Computed values

When Ti2CuPd5 (I4/mmm) (-3.6% biaxial strain in the (001) plane, other dimensions held) is calculated with HSEsol, the net moment is 0.15 μB per atom.
We ran r2SCAN on Ga₃SbNAs₃ (No. 25) (lattice parameters set to Ga₃AlNAs₃ values) (remark: without LO-TO splitting) and found that its top optical phonon is 443 cm⁻¹.
When Ru₂Ni (No. 164) (biaxially strained by +1.6% in the (0001) plane) is calculated with LDA, the density of states within about 0.2 eV of the Fermi level is 1.440 states/eV per atom and the mean Fermi velocity is 3.526 10⁵ m/s.
We ran r2SCAN+SOC on Rb2HgSiSe4 (I-42m) and found that its energy of formation is -0.91 eV per atom.
We ran r2SCAN on Al₆AsN₅ (No. 157) and found that its shear modulus (Hill average) is 105.2 GPa, its Young's modulus (Hill average) is 263.1 GPa, its highest zone-centre vibration of the computed cell is 730.7 cm⁻¹, its energy of mixing from AlN and AlAs in the P63mc structure is 180.6 meV/atom, its Poisson's ratio (Hill average) is 0.250 and its longitudinal speed of sound in a polycrystal is 9.402 km/s.
When W4Se3STe4 (Cm) is calculated with r2SCAN+D3(BJ), the mean distance from Se to its 3 nearest neighbours is 2.534 Å and the mean distance from S to its 3 nearest neighbours is 2.409 Å.
When RuPtAl₂ (No. 123) is calculated with N12, the density of states within about 0.2 eV of the Fermi level is 0.192 states/eV per atom and the mean Fermi velocity is 6.949 10⁵ m/s.
We ran HSE06 on Ca₂Cu₄Te₃Se (No. 8) and found that its calculated band gap is 1.60 eV.
When Hf₂InC (No. 160) is calculated with TM, the density of states within about 0.2 eV of the Fermi level is 0.247 states/eV per atom, the mean Fermi velocity is 6.160 10⁵ m/s and the energy relative to the P63/mmc structure is 25.77 meV/atom.
We ran optB86b-vdW on ZrIrCuIn (No. 216) (remark: without LO-TO splitting) and found that its top optical phonon is 186 cm⁻¹.
When argutite (GeO₂) (+3.6% shear, axes [001] and [100]) is calculated with SOGGA, the calculated smallest direct gap is 1.638 eV. Experiment gives unstrained GeO2 (rutile, P42/mnm) a band gap of 4.68 eV.
When Hf₄InGeN₂ (No. 187) is calculated with LDA, the volume is 15.3 Å³ per atom.
We ran PET-MAD-S 1.6+D3(BJ) (machine-learned potential) on ZnAl₂SeTe₃ (No. 1) (-1.5% uniaxial strain parallel to [001]) and found that its volume is 28.4 Å³ per atom.
We ran LDA on AlGa₂PSb₂ (No. 119) and found that its calculated smallest direct gap is 0.427 eV.
When ScAgGa2 (P4/mmm) is calculated with HSE06, the volume is 17.8 Å³ per atom.
We ran r2SCAN on MgNb2Ni3 (P4/mmm) (+1.6% biaxial strain in the (001) plane, other dimensions held) (remark: without LO-TO splitting) and found that its top optical phonon is 272 cm⁻¹.
We ran HSE06 on TiNbSb (I4/mmm) (remark: without LO-TO splitting) and found that its top optical phonon is 271 cm⁻¹.
We ran TASK on K₂CdSnBi₂ (No. 156) (lattice parameters set to K₂PbSnBi₂ values) and found that its density of states within about 0.2 eV of the Fermi level is 0.059 states/eV per atom.
We ran MACE-MPA-0 (machine-learned potential) on Lu₄Pt₄AlGa (No. 12) and found that its transverse speed of sound in a polycrystal is 1.717 km/s and its elastic Debye temperature is 211.9 K.
When L12 VRh₃ (+0.75% uniaxial strain parallel to [111]) is calculated with HSE12, the lowest optical phonon at the zone centre (negative if imaginary) is 109.3 cm⁻¹.
We ran PET-OMAD-S (machine-learned potential) on Ta₃TiCN₃ (No. 6) and found that its shear modulus (Hill average) is 172.5 GPa, its Young's modulus (Hill average) is 430.3 GPa, its Poisson's ratio (Hill average) is 0.247, its longitudinal speed of sound in a polycrystal is 6.358 km/s, its transverse speed of sound in a polycrystal is 3.685 km/s and its elastic Debye temperature is 555.4 K.
We ran r2SCAN on Mg₂EuAs₂ (No. 164) (biaxially strained by -1.5% in the (0001) plane) (remark: without LO-TO splitting) and found that its top optical phonon is 287 cm⁻¹.
We ran optB86b-vdW on Ca2PSb2 (Immm) and found that its density of states within about 0.2 eV of the Fermi level is 0.264 states/eV per atom.
When LuMn₂Si₂ (No. 139) is calculated with PBEsol, the net moment is 0.67 μB per atom.
When InSiTe₃ (No. 148) is calculated with LDA, the shear modulus (Hill average) is 15.92 GPa, the Young's modulus (Hill average) is 40.41 GPa, the elastic constant C11 is 81.91 GPa, the elastic constant C12 is 26.91 GPa, the elastic constant C13 is 12.55 GPa and the elastic constant C33 is 30.61 GPa.
We ran r2SCAN on Nb₂AuC (No. 166) and found that its density of states within about 0.2 eV of the Fermi level is 0.500 states/eV per atom and its mean Fermi velocity is 4.868 10⁵ m/s.
When ZrS₃ (No. 11) (ε = +3% along [010], all other strain components zero) is calculated with r2SCAN+D3(BJ), the mean distance to the nearest neighbour is 2.345 Å, the shortest distance from Zr to its first shell of neighbours is 2.626 Å and the longest distance from Zr to its first shell of neighbours is 2.729 Å.
We ran HSE06 on MgBeSn2P2As2 (P1) and found that its calculated smallest direct gap is 1.570 eV.
We ran r2SCAN+rVV10 on Sn4S6TeSe (Cm) and found that its density of states within about 0.4 eV of the Fermi level is 0.077 states/eV per atom.
When Rb₂AgSb (No. 63) is calculated with PBEsol, the bulk modulus is 17 GPa.
We ran HSE06 on In₄GaP₅ (No. 82) (-3% uniaxial strain parallel to [100]) and found that its volume is 24.3 Å³ per atom.
We ran HSE06 on PdAl₄Si (No. 166) (remark: doubtful: it includes the strain energy of another functional's geometry) and found that its energy of formation is -0.35 eV per atom.